Simulation summary

[r2SCAN] NbPtSe2Te2 (P-3m1, No. 164): density of states within about 0.2 eV of the Fermi level = 0.399 states/eV per atom
[HSE06+D3] ordered Ga0.625Al0.375Te0.125Se0.875 (P3m1, No. 156), pressurized to 6 GPa: lattice constant a = 3.678 Å, lattice constant c = 30.43 Å, density = 5.169 g/cm³, mean distance to the nearest neighbour = 2.416 Å, shortest distance from Se to its first shell of neighbours = 2.403 Å, longest distance from Se to its first shell of neighbours = 2.419 Å
[optPBE-vdW] LiInO2 (R-3m, No. 166): formation energy = -1.80 eV per atom
[PBEsol] Hf4ZrIr5 (P4/mmm): density of states within about 0.2 eV of the Fermi level = 0.750 states/eV per atom
[vdW-DF2] CaSbO3 (R-3, No. 148), strained +4.5% in shear between [11-20] and [0001]: energy relative to the unstrained cell = 4.174 meV/atom, shear stress = 1.905 GPa
[PBEsol] In4GaScAs6 (Pmm2, No. 25) (remark: doubtful: the gap is so narrow that the bands may be inverted): mean electron effective mass = 0.05 electron masses
[PBEsol] tetragonal TaRu, uniaxial strain ∥ [001]: -0.75%: density of states within about 0.2 eV of the Fermi level = 0.991 states/eV per atom, mean Fermi velocity = 4.887 10⁵ m/s, energy relative to the unstrained cell = 0.563 meV/atom, uniaxial stress, positive in tension = -1.237 GPa
[optB88-vdW] Co2Cu2Al3 (I4mm, No. 107): net magnetic moment = 0.06 μB per atom
[PBEsol] BaEu2Cu6Al3 (C2/m, No. 12), (010) in-plane biaxial strain of +2.4%: longest distance from Cu to its first shell of neighbours = 2.695 Å, strain normal to the (010) plane = -1.146 %
[r2SCAN] MgSnSTe (P4/mmm, No. 123), pressurized to 2 GPa: lattice constant a = 4.205 Å, lattice constant c = 5.653 Å, density = 5.028 g/cm³, mean distance to the nearest neighbour = 2.827 Å, mean distance from the Mg site to its 6 nearest neighbours = 2.924 Å
[WC] Ta2CrRu (Fm-3m, No. 225) (remark: doubtful: it includes the strain energy of another functional's geometry): formation energy = -0.26 eV per atom
[PBEsol] Fe4CoPd2Ni (I4/mmm, No. 139), (001) in-plane biaxial strain of -1.2%: net magnetic moment = 1.72 μB per atom
[HSE06] ordered Sr1.5Ca1.5Ge5 (C2, No. 5): density of states within about 0.4 eV of the Fermi level = 0.315 states/eV per atom
[MVS] AgPSe (Pnma): density of states within about 0.4 eV of the Fermi level = 0.101 states/eV per atom
[r2SCAN] Cu2Al (C2/c, No. 15): density of states within about 0.2 eV of the Fermi level = 0.283 states/eV per atom
[PBEsol] FePb4 (P4/mcc): volume = 26.1 Å³ per atom